First-principles data

- ordered Sb2S1.5Te1.5 (C2/m), (010) surface plane, thickness t = 6.1 Å: PBE ⟨dNN⟩ 2.608 Å, slab thickness d between the centres of the outermost atoms 4.349 Å, minimum interatomic distance 2.357 Å
- zinc-blende AlAs (F-43m), (110) surface, 4.1 Å film: PBE ⟨dNN⟩ 2.414 Å, slab thickness d between the centres of the outermost atoms 2.485 Å, minimum interatomic distance 2.414 Å
- Li2AgP (P6_3/mmc), (0001) surface plane, thickness t = 7.7 Å: PBE ⟨dNN⟩ 2.519 Å, slab thickness d between the centres of the outermost atoms 6.130 Å, minimum interatomic distance 2.518 Å
- MgTaN2 (P4/mmm), (110) surface plane, thickness t = 6.5 Å: r2SCAN ⟨dNN⟩ 2.107 Å, slab thickness d between the centres of the outermost atoms 4.455 Å, minimum interatomic distance 2.038 Å
- TiTaSi2 (Immm), (100) surface plane, thickness t = 5.4 Å: PBE ⟨dNN⟩ 2.580 Å, slab thickness d between the centres of the outermost atoms 3.701 Å, minimum interatomic distance 2.547 Å
- MoReS2Se2 (Cm), sheet, 2 layers: PBE+D3(BJ) ⟨dNN⟩ 2.427 Å, vertical distance between the top and bottom atoms 9.611 Å, average spacing between neighboring layers 6.181 Å
- Te11Se (C2), (001) surface, 11.8 Å film: PBEsol ⟨dNN⟩ 2.940 Å, slab thickness d between the centres of the outermost atoms 9.343 Å, minimum interatomic distance 2.855 Å
- TaW3Mo (Fmm2), (010) surface plane, thickness t = 9.0 Å: r2SCAN ⟨dNN⟩ 2.705 Å, slab thickness d between the centres of the outermost atoms 6.967 Å, minimum interatomic distance 2.682 Å
- rutile TiO2 (P42/mnm), (001) surface, 4.4 Å film: PBEsol ⟨dNN⟩ 1.864 Å, slab thickness d between the centres of the outermost atoms 2.855 Å, minimum interatomic distance 1.846 Å
- Cs2GeCl6 (Fm-3m), (111) surface plane, thickness t = 5.9 Å: PBEsol ⟨dNN⟩ 2.582 Å, slab thickness d between the centres of the outermost atoms 2.714 Å, minimum interatomic distance 2.315 Å
- Pd, (001) slab, approximately 10 Å thick, with Au on the outermost Pd sites: PBE ⟨dNN⟩ 2.786 Å, vertical distance between the top and bottom atoms 8.153 Å, nearest-neighbour separation between a substitutional atom and the host film 2.873 Å
- Pd2In3 (P-3m1), (0001) surface plane, thickness t = 5.6 Å: PBE ⟨dNN⟩ 2.830 Å, slab thickness d between the centres of the outermost atoms 3.895 Å, minimum interatomic distance 2.827 Å
- MnCuCdAl (P4mm), (110) surface plane, thickness t = 4.0 Å: PBEsol ⟨dNN⟩ 2.586 Å, slab thickness d between the centres of the outermost atoms 2.278 Å, minimum interatomic distance 2.486 Å
- ordered Ga0.4Al0.6As (Imm2), (100) surface plane, thickness t = 4.1 Å: PBE ⟨dNN⟩ 2.419 Å, slab thickness d between the centres of the outermost atoms 2.541 Å, minimum interatomic distance 2.417 Å
- VMoN2 (P-3m1), (10-10) surface plane, thickness t = 4.8 Å: r2SCAN ⟨dNN⟩ 2.021 Å, slab thickness d between the centres of the outermost atoms 3.692 Å, minimum interatomic distance 1.968 Å
- TiSi (Cmmm), (100) surface plane, thickness t = 3.6 Å: PBEsol ⟨dNN⟩ 2.676 Å, slab thickness d between the centres of the outermost atoms 2.016 Å, minimum interatomic distance 2.676 Å